Computed values

## Ge in P-3m1, #164, substitutional titanium, 1-in-36 replacement
DFT-r2SCAN results
remark: doubtful
substitution energy: 1.18 eV

## Ni2HfSi2 in I4/mmm, #139, arsenic replacing silicon, 1-in-18 replacement
DFT-r2SCAN results
substitution energy: 0.61 eV